Calculated properties

Within r²SCAN with semicore states, a Ga atom (bonded to 4 O at 1.82 to 1.89 Å) in low-density non-crystalline InGaZnO₄ (mass density 4.75 g/cm³) (defect-free, quenched sample 2) (remark: such values missed their lab check; a learned potential made the glass) is found to have a ⁷¹Ga quadrupolar coupling constant C_Q of 17.5 MHz.
Within LAK on r²SCAN geometries, a Ga atom (bonded to 4 O; 3.50 Å from the defect) at an O vacancy holding one H (charge +1; as H on metal; the missing O was bonded to 3 Ga; nearest metals Ga at 1.7 Å, Ga at 2.0 Å, Ga at 2.2 Å, Ga at 3.5 Å and Ga at 3.5 Å) in a-InGaZnO (In:Ga:Zn = 1:3:2) (remark: such values missed their lab check; a learned potential made the glass; the sign means little, as η is near 1) is found to have a ⁷¹Ga quadrupolar coupling constant C_Q of 18.9 MHz.